{"compound": "W_Al substitution at the CSL Σ9 (221)[1-10] symmetric tilt boundary in RuAl (CsCl structure)", "system": "one solute per 0.80 nm² of boundary area", "method": "r2SCAN", "remark": "not checked against measurements", "lowest segregation energy, referenced to a substitutional site in bulk RuAl (negative values favour segregation) [eV]": 0.39}